| Crystal | Space group | Case | Method | Result |
|---|---|---|---|---|
| C2 N2 S1 | Cmce | - | rVV10 | formation enthalpy 0.5 eV atom⁻¹ |
| V1 Zn7 | Fm3̄m | - | SevenNet-0 (machine-learned potential) | formation enthalpy 0.0 eV atom⁻¹ |
| C₆H₃I₂NO₃ | P1̄ | - | DFT-LDA | theoretical lowest direct band-gap energy E_dir 1.723 eV |
| Ca2ScBiO6 | Fm-3m | on the lattice of Sr2ScBiO6 | HSEsol | theoretical lowest direct band-gap energy E_dir 4.013 eV |